Calculated properties

## tetragonal (P42/nmc) phase of Hf<sub>0.25</sub>Zr<sub>0.75</sub>O<sub>2</sub> doped with Ca on 3.12% of cation sites, with 1.56% of the O sites vacant for charge compensation, stress-free, one quasi-random Zr24Hf7CaO63 cell
LDA results
remark: not checked against measurements
calculated VBM–CBM gap (counting any defect levels): 3.91 eV

## gas-phase ion-pair formation e⁻ + SiEt(NMe2)3 → SiEt(NMe2)2⁺ + NMe2⁻ + e⁻
r2SCAN-D4//ωB97X-D3(BJ) results
remark: not checked against measurements
0 K thermochemical limit for the reaction: 8.56 eV

## dissociation of adsorbed cyclo[CH(SiH<sub>3</sub>)CHCHCHCH] into adsorbed Cp and SiH<sub>3</sub> on Si-terminated RhSi(011) (MnP structure, axes b < a < c)
rev-vdW-DF2 results
remark: not checked against measurements; a pose with a barely broken bond is lower
ΔE of reaction with adsorbates at infinite separation: -0.31 eV

## monoclinic HfO<sub>2</sub> (P2<sub>1</sub>/c), C incorporated on the O sublattice neighboring F incorporated on the O sublattice, in its lowest form at each charge
HSE06 results
remark: not checked against measurements
ΔE^f (q = -1, E<sub>F</sub> = E<sub>v</sub>, hydrostatic, ΔV/V<sub>0</sub> = -1.5%): 153 meV
ΔE^f (q = -1, E<sub>F</sub> = E<sub>v</sub>, hydrostatic, ΔV/V<sub>0</sub> = +1.5%): -123 meV
strain-induced shift in formation energy under -2% in-plane biaxial strain on (001), q = -1, E<sub>F</sub> = E<sub>VBM</sub>: 282 meV
strain-induced shift in formation energy under +2% in-plane biaxial strain on (001), q = -1, E<sub>F</sub> = E<sub>VBM</sub>: -237 meV
change in defect formation energy at -1% strain under uniaxial stress along [100], charge state -1, Fermi level at the VBM: 98 meV
change in defect formation energy at +1% strain under uniaxial stress along [100], charge state -1, Fermi level at the VBM: -94 meV

## NiCl2(10-14), reaction Ni(dmae)* + Cl* + Hdmae(g) → Ni(dmae)2* + HCl(g) (dmae = 2-dimethylaminoethoxide) at a top Ni atom (originally bonded to 5 Cl), 1.44 nm² cell
RPBE//r2SCAN+rVV10 results
remark: not checked against measurements
ΔE of ligand uptake: 0.75 eV

## bare CoSi2(111), ending in a Si-Co-Si trilayer, C atom (bonded to 3 H and N; one of 8 alike) of intact adsorbed Ti(NMe2)4, coverage 0.91 per nm²
r2SCAN on r2SCAN+rVV10 geometries results
Bader effective charge of carbon in the ground state: 0.28 e
Bader atomic charge q(C) in the core-hole final state, hole charge counted: -0.81 e
Bader electrons gained by the adsorbate upon core-hole creation (overestimates the charge transfer): 0.54
initial-state ΔBE(C 1s) range across like atoms (max − min): 0.21 eV

## α-cristobalite SiO<sub>2</sub>(101) with single silanols (one OH per surface Si) at 4.9 per nm², reaction O-H* + SiMe3(NMe2) → O-SiMe3* + HNMe2 (first ligand exchange), 1.63 nm² cell
rev-vdW-DF2//r2SCAN+rVV10 results
remark: not checked against measurements
E<sub>ads</sub> before reaction (negative = bound): -0.97 eV
energy of reaction between isolated reactants and isolated products: -0.89 eV
reaction energy ΔE, separated reactants → adsorbed products (before desorption): -1.67 eV
desorption energy of the gas-phase product: 0.78 eV

## gas-phase reaction AlH2(iPr-amd) → AlH(iPr-amd) + H, iPr-amd: N,N'-diisopropylacetamidinate
PBE0-D3(BJ) results
remark: not checked against measurements
reaction enthalpy at 298 K: 346.5 kJ/mol
ΔS at 298 K and 1 bar: 116 J/(mol K)

## a-InGaZnO<sub>4</sub> (cooling rate 3 K/ps), Ga atom (neighbours O at 1.79, 1.88 and 1.89 Å; nearest metal Zn at 2.99 Å; 1.79 Å from the defect) with the most spin in its sphere at an O vacancy (charge +1; the missing O was bonded to 2 Ga and 2 Zn; nearest metals Ga at 1.8 Å, Zn at 2.0 Å, Zn at 2.3 Å, Ga at 2.4 Å and Ga at 3.6 Å)
LAK on r2SCAN geometries results
remark: not checked against measurements; a learned potential made the glass; the isotropic part lacks core polarization; this form is never the stable one in HSE06
isotropic ⁶⁹Ga hyperfine interaction A<sub>iso</sub>: 1353 MHz
principal hyperfine parameter A<sub>ii</sub>(⁶⁹Ga), smallest by absolute value: 1287 MHz
intermediate-magnitude ⁶⁹Ga A-tensor principal component: 1290 MHz
⁶⁹Ga HFC tensor principal value of greatest magnitude: 1482 MHz

## α-AlF3(01-12) with one added AlF3 unit, ligand transfer F* + SiHCl(CH3)2 → H* + SiFCl(CH3)2, which hands H to the added Al atom (originally bonded to 5 F), 1.92 nm² cell
RPBE//r2SCAN+rVV10 results
remark: not checked against measurements
E<sub>ads</sub> before reaction (negative = bound): 0.04 eV
E<sub>rxn</sub>, isolated reactants to isolated products: 0.26 eV
reaction energy before product desorption, relative to the separated reactants: 0.00 eV
desorption energy of the volatile product: 0.26 eV

## amorphous In-Ga-Zn-O (In:Ga:Zn = 5:1:6), O atom (bonded to 2 In and 1 Zn; 3.68 Å from the defect) at an O vacancy holding two H (charge +2; as one H on metal and a hydroxyl; the missing O was bonded to 2 In and 1 Ga; nearest metals Ga at 1.7 Å, In at 2.1 Å, Zn at 3.2 Å, In at 3.3 Å and Zn at 3.4 Å)
LAK on r2SCAN geometries results
remark: such values missed their lab check; a learned potential made the glass
¹⁷O quadrupole coupling constant (C_Q): 4.17 MHz

## clean Mo(110) surface, reaction AlEt3 → C6H14Al* + H* (by C-H scission; AlEt3 = triethylaluminium), 1.12 nm² cell, gas at 10 Pa
transition-state theory on rev-vdW-DF2//r2SCAN+rVV10 results
remark: this method missed its lab check on sticking probabilities; a lower path may exist; with estimated vibrations
Arrhenius activation energy E<sub>a</sub> with the adsorbed state as initial state, T = 250 °C: 0.35 eV
log k (base 10, k in s⁻¹) for the surface reaction from the adsorbed state at 250 °C: 9.6
log10 of the backward rate constant (s⁻¹) at 250 °C: -0.2
log10 of the reactive sticking coefficient at 250 °C: 0.0